Q: What does PBEsol+D3(BJ) give for Ag$_3$Cu$_2$Al$_5$ intermetallic (space group Cm)?
A: The density of states within about 0.4 eV of the Fermi level is 0.272 states/eV per atom.

Task: estimate the HSEsol result for VRh$_3$ intermetallic (space group Pm$\bar{3}$m).
Answer: density of states within about 0.4 eV of the Fermi level 0.410 states/eV per atom

Task: estimate the r2SCAN+SOC result for La$_2$ScZn$_3$Ga$_4$ intermetallic (space group C222).
Answer: density of states within about 0.4 eV of the Fermi level 0.373 states/eV per atom

Q: What does r2SCAN+D3(BJ) give for TaCu$_2$Al intermetallic (space group P4mm)?
A: The density of states within about 0.4 eV of the Fermi level is 0.357 states/eV per atom.

Q: What does HSE06 give for a neutral Mo vacancy ($\mathrm{Vac_{Mo}}$) (next to 8 V) in V$_4$Mo$_3$ intermetallic (space group R$\bar{3}$m) (28-atom supercell)?
A: The density of states within about 0.4 eV of the Fermi level is 0.738 states/eV per atom.

Q: What does r²SCAN give for TiV2Pt9 (space group P4/mmm)?
A: The density of states within about 0.4 eV of the Fermi level is 0.711 states/eV per atom, the spin polarisation near the Fermi level is 50.54 % and the largest spin moment on one atom is 1.818 μB.

Task: estimate the r²SCAN result for a neutral Pt vacancy ($\mathrm{V_{Pt}}$) (site 2 of 5) in CrRhPt$_{14}$ intermetallic (space group P4/mmm) (32-atom supercell) (remark: doubtful).
Answer: density of states within about 0.4 eV of the Fermi level 1.256 states/eV per atom, spin polarisation near the Fermi level 16.61 %, net spin moment of the cell 1.675 μB and largest spin moment on one atom 3.226 μB

Task: estimate the r²SCAN result for a neutral N-on-As antisite defect ($\mathrm{N_{As}}$) in AlAsGa$_3$N$_3$ (space group Cm) (32-atom supercell).
Answer: density of states within about 0.4 eV of the Fermi level 0.037 states/eV per atom

Task: estimate the LDA result for MoWVSnS8 (space group Cm).
Answer: density of states within about 0.4 eV of the Fermi level 0.324 states/eV per atom, spin polarisation near the Fermi level 10.77 % and largest spin moment on one atom 0.699 μB

Q: What does HSE06 give for Ge-site In ($\mathrm{In_{Ge}}$) (9-fold site) in lanthanum nickel germanide LaNi$_6$Ge$_4$ (space group P$\bar{6}$m2) (1 of 12 replaced)?
A: The density of states within about 0.4 eV of the Fermi level is 0.428 states/eV per atom.

Task: estimate the r²SCAN result for Fe substituting for W (site 1 of 2) in Ta2W2Mo3P7 (space group P3m1) (1 in 8).
Answer: density of states within about 0.4 eV of the Fermi level 0.341 states/eV per atom, spin polarisation near the Fermi level -2.74 %, net spin moment of the cell 2.67 μB and largest spin moment on one atom 2.602 μB

Q: What does HSE06 give for the zirconium tungsten nitride ZrWN$_2$ (space group P$\bar{6}$)?
A: The density of states within about 0.4 eV of the Fermi level is 0.114 states/eV per atom.

Task: estimate the r²SCAN result for a neutral Zn-on-Pd antisite in Pd2AuZn3 (space group P4/mmm) (24-atom cell).
Answer: density of states within about 0.4 eV of the Fermi level 0.316 states/eV per atom

Task: estimate the OFR2 result for Sn-site Sb ($\mathrm{Sb_{Sn}}$) in strontium magnesium tin silicide SrMg$_2$SnSi (space group I4mm) (1 of 5 replaced).
Answer: density of states within about 0.4 eV of the Fermi level 0.338 states/eV per atom

Q: What does LDA give for Sb-site S ($\mathrm{S_{Sb}}$) (next to 2 B) in BIn$_2$Sb$_3$ (space group I$\bar{4}$m2) (1 of 15 replaced) (remark: doubtful: a missing or small moment may come from starting with too little spin, or none)?
A: The density of states within about 0.4 eV of the Fermi level is 0.173 states/eV per atom.

Task: estimate the BLYP result for As-site Bi ($\mathrm{Bi_{As}}$) in barium niobium nickel arsenide BaNbNiAs$_2$ (space group I$\bar{4}$m2) (1 of 10 replaced).
Answer: density of states within about 0.4 eV of the Fermi level 0.717 states/eV per atom